Calculated properties

crystal  system  theory  remark  SAM thickness (uncoated surface's top atom to molecules' top atom, H atoms excluded) [Å]
clean TiN(100) surface  ordered monolayer of the thiol C11H25NS (R-SH → RS* + ½ H2, R = 11-aminoundecyl), 2-molecule cell, 4.48 molecules/nm²  rev-vdW-DF2  this kind of calculation missed its lab check  14.5
bare GaN(10-10)  ordered monolayer of the thiol C6H5F9S (R-SH → RS* + H*, R = 1H,1H,2H,2H-perfluorohexyl, H* on a surface anion), 2.03 molecules per nm², 1 per cell  rev-vdW-DF2  this kind of calculation missed its lab check  5.7